With DFT-r2SCAN, we obtain for Sc3AgIn2 (P4/mmm) a largest spin moment within a sphere of 0.36 μB. With DFT-r2SCAN, we obtain for tetragonal CmFePO (P4/nmm, tetragonal) a largest spin moment within a sphere of 6.29 μB.